First-principles data

α-quartz SiO2(0001) with a geminal silanol surface concentration of 9.7 × 10¹⁴ cm⁻², B atom (bonded to 3 Cl, and to O of the surface) of intact adsorbed BCl3, coverage 0.70 per nm² by HSE06 ΔSCF on r²SCAN+rVV10 geometries (remark: its lab check passed, but had no case like this) → B 1s BE (vs. E_vac of the adsorbate-free surface, one-point calibration to experiment) 198.74 eV
Mo(110), with half a layer of O in threefold hollows (2×1), B atom (in BH3; bonded to 3 H, and to O and Mo of the surface) of reacted B2H6 (split into B2H5 (on Mo and O) and H (on Mo)), coverage 0.89 per nm² by RPBE ΔSCF on r²SCAN+rVV10 geometries (remark: its lab check passed, but had no case like this; other products may be lower) → B 1s binding energy (referenced to the Fermi level, calibrated to one measured line) 190.20 eV
a-Si3N4 surface at coverages of 4.3 nm⁻² for NH2 and 4.3 nm⁻² for NH, B atom (bonded to 3 F, and to N of the surface) of intact adsorbed BF3, coverage 0.86 per nm² by HSE06 ΔSCF on r²SCAN+rVV10 geometries (remark: its lab check passed, but had no case like this; one small patch, and a learned potential made the glass; the surface is metastable, as it has a lower form) → B 1s BE (vs. E_vac of the adsorbate-free surface, one-point calibration to experiment) 197.83 eV
clean (-111)-oriented monoclinic HfO2 surface, B atom (bonded to 4 H and B; one of 2 alike) of intact adsorbed B2H6, coverage 0.76 per nm² by PBEsol ΔSCF on r²SCAN+rVV10 geometries (remark: its lab check passed, but had no case like this; at best metastable, as a reacted form is lower) → B 1s BE (vs. E_vac of the adsorbate-free surface, one-point calibration to experiment) 196.14 eV